Computed values

- Ga2Al3Sb5 (C2): HSE06@PBE calculated min. direct gap 1.607 eV